BaSc₈Sn₂Te₈ (#10)
functional: r²SCAN
density: 5.23 g/cc
decomposition energy (negative if stable): 44 meV per atom
cohesive energy: 4.41 eV atom⁻¹
Fermi-level density of states: 0.28 per eV per atom